DFT results

crystal, space group, case, theory, result
monoclinic Cu2Pd5Hf, "C2/m, No. 12", "neutral Pd_Cu, 32-site supercell", HISS, D(E) averaged from about 0.4 eV below to about 0.4 eV above E_F 0.126 states/eV per atom
monoclinic CuAu2Ag7, "Pm, No. 6", -, r²SCAN, formation energy per atom -0.01 eV atom⁻¹